Calculated properties

Crystal  Space group  Case  Theory  Result
FeRh2Al  P4/mmm  -  r2SCAN+rVV10  density of states within about 0.2 eV of the Fermi energy 0.459 states/eV per atom; mean magnitude of the group velocity on the Fermi surface 3.746 10⁵ m/s; spin polarization near the Fermi level -53.63 %; largest single-site spin moment (m_max) 3.389 μ_B
Mn₄CoAl₅  P4/mmm, #123  -0.5% biaxial strain in the (001) plane  DFT (PBEsol)  density of states within about 0.2 eV of the Fermi energy 0.467 states/eV per atom; spin polarization near the Fermi level -27.95 %; largest single-site spin moment (m_max) 2.238 μ_B; energy relative to the unstrained structure 0.376 meV atom⁻¹; mean in-plane normal stress in the tension-positive convention -0.980 GPa